First-principles data

Within r²SCAN+rVV10, perovskite-type CaTiO$_{3}$ ((001)-oriented film under -2% biaxial strain, space group Pm, pseudocubic axes with a ≤ b) (remark: not checked against measurements) is found to have a mean polar displacement of Ti along a of 0.000 Å, a mean polar displacement of Ti along b of 0.000 Å and a mean polar displacement of Ti along c of 0.091 Å. Within r²SCAN, an In atom (bonded to 4 O and 1 H; to 5 O without the defect; 1.86 Å from the defect) at interstitial H (charge -1; as H on metal; nearest metals In at 1.8 Å, In at 1.9 Å, In at 2.8 Å, In at 2.9 Å and In at 3.5 Å) in amorphous In2O3 (remark: such values missed their lab check, which had only other elements; a learned potential made the glass; usually not the lowest form at this charge) is found to have a quadrupole coupling C_Q of ¹¹⁵In of -202 MHz and a field-gradient asymmetry η of 0.71. Within r²SCAN on HSE06 geometries, substitutional O (O$_\text{C}$) in carbon (C) (Fd$\bar{3}$m) (charge +1, spin 1/2, about C3v symmetry, nucleus: C with 4 C at 1.53 to 1.54 Å, 3.71 Å from the atom with the most spin, mean of 3 alike) (remark: in a test radical the isotropic part was over 25% off the all-electron value) is found to have an isotropic ¹³C hyperfine coupling a of 12.1 MHz and an axial ¹³C hyperfine coupling b (A∥ = a + 2b) of 1.48 MHz. Within HSE06 (relaxed in HSE06), amorphous indium zinc oxide (In:Zn = 1:5 in atomic ratio) with interstitial chlorine (form at this site for q = -1: chloride ion, bonds: Cl–Zn 2.29 Å and Cl–In 2.73 Å, E$_{C}$ − E$_{F}$ = 0 eV, reference: ½Cl$_{2}$) (remark: a learned potential made the glass; not checked against measurements; one site in one model; includes a lasting rearrangement of the glass) is found to have a formation energy (charge -1) of -1.30 eV. polar o-Hf$_{0.5}$Zr$_{0.5}$O$_{2}$ co-doped with cation-site Y (6.25%) and anion-site F (3.12%) (σ = 0, Hf$_{15}$Zr$_{15}$Y$_{2}$O$_{62}$F$_{2}$ SQS (one configuration), homogeneous P reversal through Pbcm, O anions traversing the metal planes) was studied in r²SCAN+rVV10, where its volume per cation site (at the transition state) equals 33.13 Å³ and its calculated band gap (at the transition state) equals 4.71 eV. Within PBEsol on HSE06 geometries, a Si-on-Al substitution (Si$_\text{Al}$) in sapphire (aluminum(III) oxide) (charge 0, spin 1/2, about C3 symmetry, nucleus: Al with 6 O at 1.84 to 1.98 Å, 3.37 Å from the atom with the most spin, mean of 3 alike) (remark: this charge is never the stable one; the isotropic part lacks core polarization) is found to have an isotropic ²⁷Al hyperfine coupling a of 22.0 MHz and an axial ²⁷Al hyperfine coupling b (A∥ = a + 2b) of 0.92 MHz. Within r²SCAN + T-matrix and Boltzmann transport, an interstitial Mg atom (Mg$_\text{i}$) in wurtzite gallium mononitride (q = +2, n$_{def}$ = 1 × 10²⁰ cm⁻³, no scattering by free carriers) (remark: this method missed its lab check on dopants that give free carriers; the defect's scattering is probably a little low) is found to have a mean phonon-defect scattering rate (1 THz) of 0.046 ns⁻¹, a mean phonon-defect scattering rate (1.5 THz) of 0.26 ns⁻¹, a mean phonon-defect scattering rate (2 THz) of 0.99 ns⁻¹, a mean phonon-defect scattering rate (3 THz) of 9.3 ns⁻¹, a mean phonon-defect scattering rate (4 THz) of 110 ns⁻¹ and a mean phonon-defect scattering rate (6 THz) of 110 ns⁻¹. Within ωB97X-D3(BJ), gaseous ZrH2Cl⁺ (singlet, cation of: chlorodihydridozirconium) is found to have a Zr-H distance (center to ligand) of 1.786 Å, a Zr-Cl distance of 2.223 Å, a Cl-Zr-H angle of 101 degrees and a H-Zr-H angle of 107 degrees. the aqueous cleavage of the Si-O bond of Si(OH)-O at a corner of the prism Si6O9, on the edge between its two triangles, whose other corners bear H (a cluster model of SiO2) by H3PO4 (associative pathway, 3 additional explicit waters, etchant concentration 1 mol/L) was studied in ωB97M-V/SMD//B3LYP-D4 (remark: this method missed its lab check), where its Gibbs energy of the reactant complex relative to the separated reactants (25 °C) equals 18.0 kJ/mol, its Gibbs energy of the first transition state relative to the separated reactants (Si-O forms, 25 °C) equals 53.1 kJ/mol, its Gibbs energy of the intermediate relative to the separated reactants (adduct, 25 °C) equals 44.6 kJ/mol, its Gibbs energy of the second transition state relative to the separated reactants (Si-O breaks and 2 H transfers, 25 °C) equals 86.8 kJ/mol and its Gibbs energy of the product complex relative to the separated reactants (25 °C) equals 27.1 kJ/mol. Within GGA-PBEsol, a C-on-Mg substitution (C$_\text{Mg}$) in rock salt magnesium monoxide (q = -2, 2 unpaired spins, C relaxed into an interstitial-vacancy-like geometry) is found to have a distance from C to O (the nearest O among the neighbors of C and of its starting site) of 1.35 Å, a stretching force constant between C and O (the nearest O among the neighbors of C and of its starting site) of 35.0 eV/Å², a distance from C to Mg (the 2 nearest Mg among the neighbors of C and of its starting site) of 2.09 Å, a stretching force constant between C and Mg (the 2 nearest Mg among the neighbors of C and of its starting site) of 7.2 eV/Å², a distance from C to O (the 2nd to 3rd nearest O among the neighbors of C and of its starting site) of 2.61 Å and a stretching force constant between C and O (the 2nd to 3rd nearest O among the neighbors of C and of its starting site) of 1.9 eV/Å². Within r²SCAN-D4//ωB97X-D3(BJ), the gas-phase dissociation PHMe2 → PMe2 + H (remark: not checked against measurements) is found to have a bond dissociation energy at 0 K of 3.22 eV. Within one-shot HSE06 on r²SCAN+rVV10 orbitals and geometries, a Pca2_1 ZrO$_{2}$ (101) slab in vacuum (8 cation layers) (spontaneous polarization along c, positive termination gains 1 F⁻ and negative termination gains 1 H⁺, both per 37 Å²) (remark: not checked against measurements; sensitive to the arrangement of H) is found to have a change in ionisation energy from the bare film (from the bulk band edge, mean of both faces) of -0.26 eV. Within ωB97M-V/SMD//B3LYP-D4, the second intermediate in the aqueous cleavage of the Ge-O bond of GeCl2(OH)-OGeH3 (a cluster model of GeO2) by F⁻ (3 further explicit waters, etchant at 1 mol/L, associative path; at this point: adduct) is found to have a Ge-O Wiberg bond order (bond to the leaving group) of 0.65, an intrinsic atomic orbital charge on the central Ge of 1.48 e, an intrinsic atomic orbital charge on the leaving O of -0.91 e and a Ge-F Wiberg bond order (new bond) of 0.48. Within ωB97M(2)//PBE0-D3(BJ), the gas-phase reaction TaCl5 + H2 → TaHCl4 + HCl (remark: not checked against measurements) is found to have an activation enthalpy at 298 K (one step, from separated reactants) of 116.9 kJ/mol. Within B2GP-PLYP-D3(BJ)//ωB97X-D3(BJ), the gas-phase dissociation TiF2(NMe2)2 → TiF(NMe2)2 + F (remark: not checked against measurements) is found to have a bond dissociation energy at 0 K of 6.22 eV. Within RPBE on r²SCAN geometries, Co impurity in zirconium(III) nitride (ZrN) (Fm$\bar{3}$m) (chemical potentials bounded by the elemental phases or spontaneous vacancy formation, competing compounds not considered) (remark: not checked against measurements) is found to have an equilibrium activation energy of diffusion as an interstitial, from its most stable site (Zr-rich) of 4.17 eV and an equilibrium activation energy of diffusion as an interstitial, from its most stable site (N-rich) of 4.69 eV.